Simulation summary

According to MGGAC, Pd<sub>7</sub>In<sub>3</sub> (C2/m) has a calculated band gap E<sub>g</sub> of 0.00 eV.

According to DD-r2SCANH, Li4Mg4Bi3As (P-43m) has a calculated band gap E<sub>g</sub> of 1.38 eV.